Calculated properties

[r2SCAN molecular dynamics] Br/Si(100)-(2×1) (two Br per dimer, one on each atom), one impact of a neutral 25 eV Kr atom, incident along the normal, on a line that passes 0.93 Å from Br 2.1 Å above the top and 0.70 Å from Si at the top, slab at 0 K, depths below the host's highest atom, negative above it (remark: one trajectory, not a mean): PE gain (t = 69.5 fs) = 3.41 eV, PE gain (t = 106.9 fs) = 11.29 eV, PE gain (t = 190.9 fs) = 15.25 eV, PE gain (t = 307.9 fs) = 14.30 eV, PE gain (t = 373.9 fs) = 12.11 eV, PE gain (t = 415.9 fs) = 10.18 eV